DFT results

crystal	case	functional	remark	result
cleavage of hydrogen from surface-bound CH3CCHCCH2, with CH2CCHCCH2 and H both staying adsorbed, on RuAl(100) terminated by aluminum	-	rev-vdW-DF2	-	breaking C-H bond distance at the TS 1.79 Å; magnitude of the imaginary vibrational wavenumber at the saddle point, slab kept rigid 818 cm^-1; net adsorbate charge at the transition state from Bader analysis -2.47 e; ΔZPE‡ (forward) -0.19 eV
Ca/O co-substituted zinc-blende AlN with cation-site Ca and anion-site O fractions of 8.33% and 8.33% respectively	zero stress, one Al44Ca4N44O4 special quasirandom structure (SQS)	r²SCAN+rVV10	-	effective coordination number of O 3.0; average bond length of O 1.883 Å
gas-phase dissociative electron attachment e⁻ + GaMe(OMe)2 → GaMe(OMe)⁻ + OCH3	-	r²SCAN-D4//ωB97X-D3(BJ)	not checked against measurements	thermochemical onset at 0 K 2.26 eV
dissociation of adsorbed C2H4 into 2 adsorbed CH2 on the Si-terminated Mo3Si(110) surface	-	harmonic transition-state theory on optB88-vdW//rev-vdW-DF2	the same calculation in rev-vdW-DF2 missed its lab check on barriers	decadic logarithm of the forward rate coefficient in s⁻¹ at 200 °C 3.3; decadic logarithm of the forward rate coefficient in s⁻¹ at 300 °C 5.0; decadic logarithm of the forward rate coefficient in s⁻¹ at 400 °C 6.2; 300 °C reverse rate constant per site at unit coverages, log10(k/s⁻¹) 6.2; log10 of the reactive sticking coefficient at 300 °C -5.4
the gas-phase ion-pair formation e⁻ + GeHMeCl2 → GeMeCl2⁺ + H⁻ + e⁻	-	CCSD(T)//ωB97X-D3(BJ)	not checked against measurements	thermochemical onset at 0 K 10.41 eV
initially bare Ir(111), after adsorbing 3.9 N per nm²	reaction NH3(g) → N(surface) + 3/2 H2(g), 0.76 nm² cell	r²SCAN+rVV10	this method missed its lab check	average reaction energy from zero to this coverage 0.75 eV
wet-etch reaction in which HF in water breaks the Si-Si bond of silicon modeled as a Si(SiH3)2F-SiH3 cluster	3 added explicit waters, c(etchant) = 1 mol/L, along the associative path	r²SCAN-D4/SMD//B3LYP-D4	this method missed its lab check; the change with temperature is unreliable; the vibrations don't confirm a saddle	log10 of the Eyring rate constant per bond (s⁻¹) at 80 °C and 1 M etchant -1.7
molybdenum substituting for tungsten next to one hydrogen adatom in free-standing monolayer 2H-WS2	-	hybrid DFT (HSE06)	not checked against measurements	binding energy for neutral defects (positive means attraction) 0.25 eV
solid Si6O7Cl10 (SMILES Cl[Si]1(Cl)O[Si](Cl)(Cl)O[Si]2(Cl)O[Si](Cl)(Cl)O[Si](Cl)(Cl)O[Si](Cl)(O1)O2)	P21/m phase, molecular solid, 2 formula units in each primitive cell	rev-vdW-DF2	-	average Si–Cl bond length 2.031 Å; average Si–O bond length 1.623 Å; intermolecular d_min(Cl···Si) 3.82 Å; shortest intermolecular chlorine–chlorine contact distance 3.54 Å; intermolecular d_min(Cl···O) 3.51 Å
one Sn atom on free-standing pristine monolayer 1H-MoTe2	-	rev-vdW-DF2 on r²SCAN+rVV10 geometries	not checked against measurements; the top is a crossing of two electronic states; a trap on the path costs more to leave; assumes that the spin changes freely	through-sheet diffusion barrier from where the atom lands 2.42 eV
amorphous InGaZnO_x (In/Ga/Zn molar ratio 2/1/3)	O atom (bonded to 1 Ga and 2 Zn at 1.90 to 1.92 Å), pristine, quenched model 2	r²SCAN with semicore states	such values missed their lab check; a learned potential made the glass	¹⁷O quadrupole coupling constant (C_Q) 4.65 MHz
amorphous SiBCN containing 8 atomic percent hydrogen (modeled as Si28B24N54C8H10)	reaction B-N + NH3 → B-NH2 + H-N of one molecule with one B-N bond, at one 1.46 Å bond selected for its low-energy transition state, attacked B coordinated to 1 N and 2 C, leaving N to 1 B and 2 Si at 98° and 130° to that bond	transition-state theory on r²SCAN+rVV10	not checked against measurements; the glass is a bond-switching model; this glass's gap and easiest reactions may be those of defects; the attacked bond doesn't fully break; no tunnelling or back reaction	lg k at 400 °C (rate constant k in s⁻¹, reactant molecule already beside the bond) 4.9; log10 per-bond rate (s⁻¹, equilibrated with 1 bar of gas, 400 °C) 4.7; lg k at 900 °C (rate constant k in s⁻¹, reactant molecule already beside the bond) 8.5; log10 per-bond rate (s⁻¹, equilibrated with 1 bar of gas, 900 °C) 4.9
second transition state in the aqueous oxidation of the Si-Si bond of SiH2(OH)-Si(SiH3)2GeH3 (a cluster model of SiGe) by HO2⁻	3 further explicit waters, etchant at 1 mol/L, multistep oxidation; at this point: Si-O forms, Si-Si breaks, O-O breaks and H transfer	B3LYP-D4/C-PCM	-	silicon–silicon separation along the bond to the leaving group 2.538 Å; abs(ν_imag) 310 cm^-1
amorphous InGaZnO_x (In/Ga/Zn molar ratio 1/1/4)	H atom (of a hydroxyl; nearest O at 0.977 and 2.07 Å; its O has Zn at 2.16 Å (which has 5 O), In at 2.20 Å (6 O), In at 2.26 Å (6 O)) at interstitial H (charge +1; as a hydroxyl; nearest metals Zn at 2.5 Å, Zn at 2.5 Å, In at 2.6 Å, Zn at 2.7 Å and In at 2.7 Å)	DFT (r2SCAN)	such values missed their lab check, which had only other elements; a learned potential made the glass; includes a lasting rearrangement of the glass	²H QCC (C_Q) 0.262 MHz; η (EFG) 0.02
H2 adsorbed on Ru(0001) precovered with 6.9 Cl per nm²	1.02 nm² cell	rev-vdW-DF2	-	H–H bond distance in the adsorbate 0.75 Å
amorphous carbon-doped silicon oxide (SiCOH) with a methyl/Si molar ratio of one third (represented by Si30C10O55H30)	one CO molecule	r²SCAN on r²SCAN+rVV10 geometries	not checked against measurements; the glass is a bond-switching model; in some cells a lower site may be missing	insertion energy at the most favorable site (from the gas phase, negative when bound, median across 5 cells) -0.07 eV